crystal; symmetry; functional; result
CsSbO2; C2/c, No. 15; a calculation of effective masses (r2SCAN on HSE06's structure, without spin-orbit coupling); depth of the highest opposite-spin valence state below the valence band maximum 0.00 eV
Na3SbSeS3; R3m; a calculation of effective masses (r2SCAN on HSE06's structure, without spin-orbit coupling); depth of the highest opposite-spin valence state below the valence band maximum 0.00 eV
Li5Al3Si2P2; I-4m2, No. 119; a calculation of effective masses (r2SCAN on HSE06's structure, without spin-orbit coupling); "depth of the highest opposite-spin valence state below the valence band maximum 0.00 eV; average effective mass of the heavier carrier (r2SCAN) 0.41 m₀"
spinel CdAl2O4; -; a calculation of effective masses (r2SCAN on HSE06's structure, without spin-orbit coupling); depth of the highest opposite-spin valence state below the valence band maximum 0.00 eV